DFT results

Q: What does CCSD(T)//ωB97X-D3(BJ) give for the gas-phase dissociative ionization e⁻ + MoH(CO)4 → MoH(CO)3⁺ + CO + 2 e⁻ (remark: not checked against measurements)?
A: The thermochemical threshold at 0 K is 8.66 eV.

Q: What does scalar-relativistic MP2 give for an isolated Na⁰–Pd⁰ atom pair (lowest electronic state found, classical scattering by the repulsive part of the potential, by centre-of-mass energy) (remark: not checked against measurements; less sure, as one determinant describes the pair poorly)?
A: The elastic momentum-transfer cross section Qm at 300 eV is 2.02 Å², the elastic momentum-transfer cross section Qm at 1000 eV is 1.00 Å² and the elastic momentum-transfer cross section Qm at 3000 eV is 0.474 Å².

Q: What does PBEsol ΔSCF on r2SCAN+rVV10 geometries give for an F atom (bonded to C; F-C 1.38 Å; one of 2 alike) of intact adsorbed hexafluorobutadiene on bare α-Al₂O₃ (0001) substrate (coverage 0.73 per nm²) (remark: its lab check passed, but had no case like this)?
A: The F 1s core-electron binding energy (CEBE) from the adsorbate-free substrate's vacuum level on a scale anchored to one measured line is 691.14 eV.

Task: estimate the r2SCAN ΔSCF result for the O atom (of those within 4 Å) whose 1s level changes most at an O vacancy holding one H (charge +1) in amorphous InGaZnO4 of low density (5.24 g/cm³) (remark: not checked against measurements; a learned potential made the glass; some sites aren't minima in HSE06; some sites include a lasting rearrangement of the glass).
Answer: O 1s binding energy shift scatter (1σ, 24 sites) 0.51 eV

Task: estimate the PBEsol + Boltzmann transport with a constant mean free path result for CaGa (Cmcm) (r2SCAN structure, axes a < c < b) (remark: not checked against measurements; the lattice has imaginary phonons at 295 K in one or more functionals).
Answer: three-axis average of the transverse orbital MR at a field-mean free path product of 100 T nm 1.0 %, three-axis average of the transverse orbital MR at a field-mean free path product of 1000 T nm 28 %, longitudinal orbital MR (three-axis average, field × mean free path = 100 T nm) 0.29 % and longitudinal orbital MR (three-axis average, field × mean free path = 1000 T nm) 5.9 %

Task: estimate the harmonic transition-state theory on RPBE//rev-vdW-DF2 result for the reaction Al(Me-amd)(CH3)* → Al(CH3)* + Me-amd* on Cu(111) (Me-amd: N,N'-dimethylacetamidinate).
Answer: log10(kf/s⁻¹) at 200 °C -4.0, log10(kf/s⁻¹) at 300 °C -1.3, log10(kf/s⁻¹) at 400 °C 0.6 and log10 of the reverse reaction rate per site in s⁻¹ at unit coverages and 300 °C 7.9

Task: estimate the harmonic transition-state theory on rev-vdW-DF2 result for the reaction Ti(CH3)Cl3* + H* → TiCl3* + CH4* on Si-terminated C54-TiSi2(111) (remark: this method missed its lab check on barriers).
Answer: log10 of the forward reaction rate per site in s⁻¹ at unit coverages and 200 °C 4.2, log10 of the forward reaction rate per site in s⁻¹ at unit coverages and 300 °C 5.8, log10 of the forward reaction rate per site in s⁻¹ at unit coverages and 400 °C 6.9 and log10 of the reverse reaction rate per site in s⁻¹ at unit coverages and 300 °C -1.4

Task: estimate the r2SCAN on PBEsol geometries result for a random distribution of silicon vacancies in WSi₂ (tungsten silicide) (I4/mmm, tetragonal) (3.2 per 100 lattice sites, or 5% of the Si sites).
Answer: approximate relative contribution of tungsten to the PDOS at EF 93 % and approximate relative contribution of silicon to the PDOS at EF 7 %

Q: What does HSE06 give for an N vacancy in a sandwich of monoclinic HfO₂(001) between TaN(001) electrodes (4.2 Å inside the electrode from interface 1, at a site bonded to 6 Ta, 7.5×10¹³ per cm²) (remark: one site in one model; only its sign was checked against measurements)?
A: The Δφbn (positive if EWF rises) is -0.04 eV.

Task: estimate the RPBE ΔSCF on r2SCAN+rVV10 geometries result for a Co atom (bonded to 6 O) of gaseous tris(acetylacetonato)cobalt (Co(acac)3) (isolated molecule) (remark: its calibration, in a metal, may not carry over; functionals disagree widely; less sure for a transition metal in a compound).
Answer: Co 2p3/2 core ionization energy (vacuum-level reference, calibrated using one measured peak) 786.07 eV

Task: estimate the r2SCAN+rVV10 result for a rutile TiO₂ supercell (16 formula units) containing 1 oxygen vacancy and 2 Al substituting for Ti (lowest arrangement found, (001) film at +1% biaxial strain, space group Cm) (remark: not checked against measurements; the rutile cell can't hold a distortion that may lower it).
Answer: Ti effective coordination number 5.6, max. Ti displacement from ideal site 0.38 Å and max. O displacement from ideal site 0.17 Å

Q: What does a collision-limit estimate on ωB97M-V//PBE0-D3(BJ) give for the gas-phase reaction Si(SiH3)(NMe2)3 → Si(SiH3)(NMe2)2 + NMe2 (remark: not checked against measurements)?
A: The maximum possible log10 k∞ at 200 °C, k∞ in s⁻¹ is -22.9, the maximum possible log10 k∞ at 300 °C, k∞ in s⁻¹ is -15.4 and the maximum possible log10 k∞ at 400 °C, k∞ in s⁻¹ is -10.1.

Q: What does r2SCAN give for the fcc Rh(111) / Mo-terminated A15 Mo3Si(001) junction (listed from the bottom up, matched at 15:4 surface cells, strained by up to 1.4%, each crystal's close-packed rows turned from the last one's by 14°) (remark: an idealized interface)?
A: The d_int between the lower Rh and the upper Mo₃Si is 0.08 Å, the shortest cross-interface Rh-Si distance, bottom Rh to top Mo₃Si is 2.29 Å and the shortest cross-interface Rh-Mo distance, bottom Rh to top Mo₃Si is 2.48 Å.

Q: What does HSE06-D3(BJ)//r2SCAN+rVV10 give for the reaction Si2H5* + H* → SiH2* + SiH4(g) (elimination from an adsorbed fragment; the group's SiH3 leaves with the other site's H) at two neighbouring atoms of a step's edge (Si-Si2H5 and Si-H) on otherwise H-saturated Si(001)(2×1) containing SB steps without rebonding (4.73 nm² cell) (remark: not checked against measurements; includes a rearrangement after desorption)?
A: The desorption energy of the gaseous product is -1.15 eV.

Q: What does rev-vdW-DF2 give for Al(CH3CH(CH2)CH3)3Cl adsorbed on Al/Sc-terminated Al3Sc(111)?
A: The net charge of the adsorbed species by Bader analysis is -0.89 e, the adsorbate-induced work function change, one adsorbate per 2.03 nm² is 0.17 eV and the maximum harmonic vibrational wavenumber of the adsorbate is 3002 cm^-1.

Task: estimate the r2SCAN result for a Ti dopant on a Si site adjacent to a N vacancy (TiSi–VN) in beta-N₄Si₃ (charge -1, on the N site with 3 Si at 1.73 Å, atom: Ti with 3 N at 1.96 to 2.08 Å and 1 Si at 2.51 Å, part of the defect) (remark: the vacancy's electrons may be shared out unevenly).
Answer: ground-state q_Bader(Ti) 1.72 e

Task: estimate the r2SCAN+rVV10 result for HfCl4 adsorbed on a full inhibitor layer of (dimethylamino)trimethylsilane (bound by SiMe3(NMe2) → SiC5H14N* + ½ H2; 2.0 per nm²), less one molecule per cell, on clean molybdenum (110) surface (1.54 nm² cell).
Answer: minimum interatomic distance between Cl of the adsorbed molecule and Mo of the substrate surface 2.58 Å, minimum interatomic distance between Hf of the adsorbed molecule and Mo of the substrate surface 2.71 Å, vertical position of the precursor's Hf atom relative to the topmost non-hydrogen atom of the unperturbed layer, positive above -2.4 Å and net molecular charge in the adsorbed state (Bader partitioning) -0.99 e

Q: What does r2SCAN+rVV10 give for Ti(OiPr)4 adsorbed on fluorinated β-Ga2O3(010), with 2.9 terminal F and 8.7 bridging F per nm² (coverage 0.49 per nm², intact) (remark: the surface is metastable, as it has a lower form)?
A: The surface deformation energy is 1.57 eV, the deformation energy of the adsorbate is 1.37 eV, the interaction energy of the strained adsorbate and surface in the distortion/interaction analysis is -6.42 eV and the nonlocal dispersion component of E_ads is -1.04 eV.

Q: What does r2SCAN molecular dynamics give for a recoiling As atom in GaAs (F-43m) (bonded to 4 Ga, 144-atom cell at 0 K, kicked along [-0.08 -1 -0.75], 33° from pointing at a bonded neighbour, on a line that passes 0.6 Å from the As atom 4.0 Å ahead, one trajectory after a recoil of 24.8 eV)?
A: The kinetic energy of the primary knock-on atom at 5.55 fs is 23.56 eV, the kinetic energy of the primary knock-on atom at 8.46 fs is 21.77 eV, the kinetic energy of the primary knock-on atom at 13.12 fs is 17.59 eV, the kinetic energy of the primary knock-on atom at 18.35 fs is 14.08 eV, the kinetic energy of the primary knock-on atom at 27.89 fs is 12.76 eV and the kinetic energy of the primary knock-on atom at 40.5 fs is 8.65 eV.

Task: estimate the PBEsol ΔSCF on r2SCAN+rVV10 geometries result for a Cl atom (bonded to Hf, and to Ru of the surface; one of 4 alike) of intact adsorbed HfCl4 on bare RuAl (110) substrate (coverage 1.00 per nm²) (remark: not checked against measurements; at best metastable, as a reacted form is lower).
Answer: ΔEB(Cl 2p3/2) relative to Hf-bonded Cl in HfCl₄ gas with the surface's pre-adsorption work function added -2.56 eV

Task: estimate the PBEsol ΔSCF on r2SCAN+rVV10 geometries result for a surface F atom (bonded to Al; level with the adsorbate-free surface's top heavy atom; one of 3 alike) beside intact adsorbed HfCl4 on partially F-terminated AlN(0001) (three F to every four top Al atoms) (coverage 1.00 per nm²) (remark: its lab check passed, but had no case like this; the slab has an unscreened polarization field; the slab's own field lowers the top's lines by roughly 0.55 eV against the substrate's; a bond of the surface opens).
Answer: F 1s core-electron binding energy (CEBE) from the adsorbate-free substrate's vacuum level on a scale anchored to one measured line 690.16 eV

Q: What does rev-vdW-DF2 give for adsorbed CH₂ on Al/Ni-terminated NiAl(110)?
A: The shortest interfacial C–Al bond, adsorbate C to surface Al is 1.98 Å, the shortest interfacial C–Ni bond, adsorbate C to surface Ni is 2.03 Å and the d_max(C-H) within the adsorbate is 1.14 Å.

Task: estimate the r2SCAN+rVV10 result for monoclinic (P21/c) ZrO2 with Ba on 3.12% of the cation sites and compensating vacancies on 1.56% of the O sites (clamped to the polar phase's (001) plane at -3% biaxial strain, in its own lowest orientation, one quasi-random Zr31BaO63 cell) (remark: not checked against measurements).
Answer: mean static dielectric constant at fixed strain 18.9, strain-clamped static relative permittivity normal to the film, longest cell axis out of plane and unique twofold axis in plane 16.8, mean electronic dielectric constant 4.92, lowest principal static dielectric constant at constant strain 16.4, ε2^S (static, ε1^S ≤ ε2^S ≤ ε3^S, principal values) 19.8 and maximum principal static dielectric constant, strain-clamped 20.6

Task: estimate the r2SCAN+rVV10 result for the reaction O-H* + Hf(NMe2)4 → O-Hf(NMe2)3* + HNMe2 (Hf(NMe2)4 = tetrakis(dimethylamido)hafnium) at a full inhibitor layer of acetylacetone (enol) (bound by Hacac + OH* → C5H7O2* + H2O; 3.3 per nm²), less one molecule per cell, on amorphous HfO₂ surface with an OH density of 6.7 nm⁻² (1.19 nm² cell) (remark: not checked against measurements; a surface atom is drawn up, over an unknown barrier; one patch of a glass that a learned potential made).
Answer: E(adsorbed products) − E(separated reactants) -0.38 eV and net reaction energy with reactants and products at infinite separation 0.25 eV